Calculated properties

Calculations on zinc-site germanium in zincite (ZnO) (net charge +2 e) with r2SCAN (remark: such values missed their lab check, which had only other elements) yield an initial-state Zn 2p binding-energy shift from the perfect crystal (mean over 12 atoms 3.3 Å from the defect's centre) of 1.05 eV.
With r2SCAN, we obtain for the aluminum–oxygen complex (Al_Zn–O_i) in InGaZnO4 in P2/m (Ga and Zn in ordered rows, defect charge -1, O site: O–Ga 1.89–1.90 Å (×2), O–Zn 1.99–2.34 Å (×2)) (remark: such values missed their lab check, which had only other elements) an initial-state Zn 2p binding-energy shift from the perfect crystal (one atom 2.3 Å from the defect's centre) of -0.48 eV, an initial-state Ga 2p binding-energy shift from the perfect crystal (one atom 2.5 Å from the defect's centre) of -0.66 eV, an initial-state Ga 2p binding-energy shift from the perfect crystal (one atom 2.6 Å from the defect's centre) of -0.57 eV, an initial-state Zn 2p binding-energy shift from the perfect crystal (one atom 3.2 Å from the defect's centre) of -0.80 eV and an initial-state Zn 2p binding-energy shift from the perfect crystal (one atom 3.3 Å from the defect's centre) of -0.48 eV.